Simulation summary

We ran r2SCAN+rVV10 on Mn4TaTi3 [Fmmm] and found that its density of states within about 0.4 eV of the Fermi level is 1.071 states/eV per atom and its energy relative to the Pmmm order is -4.326 meV/atom. When AlHfN6Zr4 [C2/m] is calculated with MVS, the density of states within about 0.4 eV of the Fermi level is 0.249 states/eV per atom.